Computed values

| compound | space group | functional | result |
|---|---|---|---|
| CaFe2Ge2 | C2/m | DFT-PBE | formation energy -0.32 eV atom⁻¹ |
| Br4Se4W3 | P3m1 | r2SCAN+rVV10 | D_calc 7.56 g/cm^3; decomposition energy (negative if stable) -45 meV atom⁻¹; atomisation energy per atom 4.44 eV atom⁻¹ |
| Mg4O5V | I4/m | DFT-r2SCAN | G 128 GPa; elastic modulus 308 GPa |
| Al2As2Cs2O7 | Imm2 | DFT-r2SCAN | computed bandgap energy 4.07 eV |
| CoLa2O6Sn | P21/c | DFT-PBE | formation energy -2.34 eV atom⁻¹ |
| I6PdSn | P-31c | r2SCAN+rVV10 | formation energy -0.23 eV atom⁻¹ |
| Li2RhH6 | Fm-3m | DFT-r2SCAN | Bader charge on H -0.26 e |
| Cs2Fe2O3Se | Pnc2 | DFT-r2SCAN | maximum atomic magnetic moment μ_max 3.38 μ_B; J_s 0.00 T; energy advantage of parallel spin alignment over the best alternative arrangement -518 meV per magnetic atom |